## HCOO adsorbed on the Mo(110) surface precovered with 5.3 × 10^14 Br atoms/cm², A = 1.12 nm²
RPBE//rev-vdW-DF2 results
remark: the same calculation in rev-vdW-DF2 missed its lab check on clean surfaces; the layer rearranges into a higher form than its reference, and a lower one may exist
formation energy (gas-phase references: H2O, CH4, H2): 1.54 eV
adsorption energy difference from the bare surface (positive if weaker): 0.55 eV

## O interstitial defect in amorphous InGaZnO4, cooling rate = 3 K/ps, at a site where it rests at charge 0 as a peroxide ion, with O bonded to Ga at 1.98 Å, In at 2.13 Å, and O bonded to Zn at 2.01 Å, In at 2.23 Å, Fermi level at the conduction band minimum, against ½O2
DD-PBE0 results
remark: a learned potential made the glass; not checked against measurements, and a related check on crystals missed; one site in one model
formation energy of the defect in the 0 charge state: 1.29 eV
formation energy of the defect in the -2 charge state: -1.44 eV